First-principles data

Task: estimate the rSCAN result for tantalum monoarsenide (TaAs) (space group Pnma).
Answer: N(E) within ~0.4 eV of EF 0.365 states/eV per atom

Task: estimate the HSE06 hybrid DFT result for Ni4Co4N (space group Pmm2) (2 + 2 superlattice).
Answer: total magnetic moment per atom 1.13 μB/atom

Q: What does SCAN give for molybdenum monoarsenide (MoAs) (space group P-6m2)?
A: The computed electronic band gap is 0.00 eV.

Q: What does r2SCAN meta-GGA give for MoV2Ti (space group Immm)?
A: The formation enthalpy is -0.04 eV per atom.

Q: What does MACE-MPA-0 (machine-learned potential) give for Pb2AgCuNi4 (space group P21/m) (2 + 2 superlattice) (remark: doubtful)?
A: The VRH shear modulus G is 24.00 GPa, the VRH Young's modulus is 66.74 GPa, the ν_VRH is 0.390, the polycrystalline longitudinal sound velocity is 3.433 km/s, the S-wave velocity of the polycrystalline material is 1.456 km/s and the elastic-constant Debye temperature TD is 198.5 K.

Task: estimate the DFT-LDA result for CdO (space group Fm-3m).
Answer: N(E) within ~0.4 eV of EF 0.265 states/eV per atom

Q: What does HSE06+BSE give for AgYO2 (space group P63/mmc)?
A: The Eb (lowest direct exciton) is 0.544 eV and the RI at 589 nm (incl. excitons) is 2.316.

Q: What does PET-MAD-S 1.6 (machine-learned potential) give for VPdPt (space group Pmmm) (1 + 1 superlattice)?
A: The formation enthalpy is -0.44 eV per atom.